Simulation summary

According to r²SCAN, a chlorine dopant on a carbon site in 4H-carborundum [P6_3mc] (4H, q = +3, point group C3v) has a mean distance from Cl to 4 Si neighbours (for the defect's Cl) of 2.294 Å and a net spin moment of 0 μB.